First-principles data

Formula & Symmetry & Case & Theory & Maximum local magnetic moment (PBEsol+U+V) [Bohr magnetons] \\
\hline
F12 Ni5 & Cmmm & element: Ni & PBEsol+U+V (U and V by linear response) & 1.73 \\
Co1 F6 K1 Ni1 & P2/m & element: Co & PBEsol+U+V (U and V by linear response) & 3.02 \\
F6 Ni1 Sc1 & R-3 & element: Ni & PBEsol+U+V (U and V by linear response) & 2.18 \\
Na3VNF5 & P-1 & element: V & PBEsol+U+V (U and V by linear response) & 1.83 \\
Co1 Cr1 O5 P1 & C2/c & element: Co & PBEsol+U+V (U and V by linear response) & 2.62 \\